Computed values

hexagonal SiIn [P63mc]
functional: r2SCAN+D3(BJ)
remark: doubtful: it includes the strain energy of another functional's geometry
relative total energy (I-4m2 phase taken as zero): 30.87 meV/atom

PbGa [R-3m]
functional: GGA-PBE
remark: doubtful
relative total energy (I-4m2 phase taken as zero): -67.79 meV/atom

cubic PbSi [Fm-3m]
functional: r²SCAN
remark: doubtful: it includes the strain energy of another functional's geometry
relative total energy (I-4m2 phase taken as zero): -32.29 meV/atom

zinc-blende SiGe [F-43m]
functional: GGA-PBE
remark: doubtful: it includes the strain energy of another functional's geometry
relative total energy (I-4m2 phase taken as zero): 6.54 meV/atom

low quartz (SiO2)
functional: MACE-MPA-0 (machine-learned potential)
relative total energy (I-4m2 phase taken as zero): -18.87 meV/atom

cubic AlSb
functional: WC
relative total energy (I-4m2 phase taken as zero): -187.2 meV/atom

alpha-cristobalite GeO2 [P41212]
functional: DFT-LDA
relative total energy (I-4m2 phase taken as zero): -19.23 meV/atom

hexagonal SiGa [P63mc]
functional: r²SCAN
remark: doubtful
relative total energy (I-4m2 phase taken as zero): -51.13 meV/atom

zinc-blende Si0.5Sn0.5
functional: GGA-PBEsol
relative total energy (I-4m2 phase taken as zero): -132.1 meV/atom

rhombohedral CdHgSeTe [R3m]
functional: Stillinger-Weber (force field)
relative total energy (I-4m2 phase taken as zero): 18.65 meV/atom

rhombohedral GeSb2S4 [R3m]
functional: DFT-LDA
remark: doubtful: it includes the strain energy of another functional's geometry
relative total energy (I-4m2 phase taken as zero): -50.10 meV/atom

rhombohedral GeSb2Se4 [R3m]
functional: rev-vdW-DF2
relative total energy (I-4m2 phase taken as zero): -90.84 meV/atom

zinc-blende Sn0.5Ge0.5
functional: GGA-PBEsol
remark: doubtful: it includes the strain energy of another functional's geometry
relative total energy (I-4m2 phase taken as zero): -78.94 meV/atom

cubic SnSi2 [Fm-3m]
functional: PW91
remark: doubtful: it includes the strain energy of another functional's geometry
relative total energy (I-4m2 phase taken as zero): 606.3 meV/atom

monoclinic ordered Hf0.5Zr0.5O2 [P21/c]
functional: GGA-PBE
remark: doubtful: it includes the strain energy of another functional's geometry
relative total energy (I-4m2 phase taken as zero): 23.92 meV/atom